DFT results

zinc-blende GaP (F-43m), point defect V_Ga, most stable geometry for each charge state
functional: DFT-HSE06
remark: not checked against measurements
ε(-2/-3) − E_VBM at ΔV/V = -1.5% (hydrostatic): 1.109 eV
ε(-2/-3) − E_VBM at ΔV/V = +1.5% (hydrostatic): 1.130 eV
thermodynamic transition level -2/-3 above the valence band edge for +2% biaxial strain on (001), in the most stable defect orientation: 1.014 eV
thermodynamic transition level (-2/-3) relative to the valence band maximum, uniaxial stress along [110] giving -1% strain, energetically preferred orientation: 1.083 eV
thermodynamic transition level (-2/-3) relative to the valence band maximum, uniaxial stress along [110] giving +1% strain, energetically preferred orientation: 1.108 eV

Si-I, H_i–C_i pair, most stable geometry for each charge state
functional: DFT-HSE06
ε(+1/0) − E_VBM at ΔV/V = -1.5% (hydrostatic): 0.552 eV
ε(+1/0) − E_VBM at ΔV/V = +1.5% (hydrostatic): 0.583 eV
thermodynamic transition level +1/0 above the valence band edge for -2% biaxial strain on (001), in the most stable defect orientation: 0.411 eV
thermodynamic transition level +1/0 above the valence band edge for +2% biaxial strain on (001), in the most stable defect orientation: 0.404 eV
thermodynamic transition level (+1/0) relative to the valence band maximum, uniaxial stress along [110] giving -1% strain, energetically preferred orientation: 0.481 eV
thermodynamic transition level (+1/0) relative to the valence band maximum, uniaxial stress along [110] giving +1% strain, energetically preferred orientation: 0.537 eV

cubic Sc2O3 (Ia-3), V_Sc–V_O pair, most stable geometry for each charge state
functional: DFT-HSE06
remark: the supercell may bias an open shell's anisotropy; its two charges lie on unlike sites or axes; not checked against measurements
ε(-1/-2) − E_VBM at ΔV/V = -1.5% (hydrostatic): 4.678 eV
ε(-1/-2) − E_VBM at ΔV/V = +1.5% (hydrostatic): 4.633 eV
thermodynamic transition level -1/-2 above the valence band edge for -2% biaxial strain on (001), in the most stable defect orientation: 4.603 eV
thermodynamic transition level -1/-2 above the valence band edge for +2% biaxial strain on (001), in the most stable defect orientation: 4.536 eV
thermodynamic transition level (-1/-2) relative to the valence band maximum, uniaxial stress along [110] giving -1% strain, energetically preferred orientation: 4.665 eV
thermodynamic transition level (-1/-2) relative to the valence band maximum, uniaxial stress along [110] giving +1% strain, energetically preferred orientation: 4.644 eV

B4 ZnO, V_Zn–F_O pair, most stable geometry for each charge state
functional: DFT-HSE06
remark: not checked against measurements
ε(+1/0) − E_VBM at ΔV/V = -1.5% (hydrostatic): 0.359 eV
ε(+1/0) − E_VBM at ΔV/V = +1.5% (hydrostatic): 0.448 eV
defect level E(+1/0) − Ev, (001) biaxial strain of -2%: 0.295 eV
defect level E(+1/0) − Ev, (001) biaxial strain of +2%: 0.499 eV
thermodynamic transition level (+1/0) relative to the valence band maximum, uniaxial stress along [100] giving -1% strain, energetically preferred orientation: 0.367 eV
thermodynamic transition level (+1/0) relative to the valence band maximum, uniaxial stress along [100] giving +1% strain, energetically preferred orientation: 0.398 eV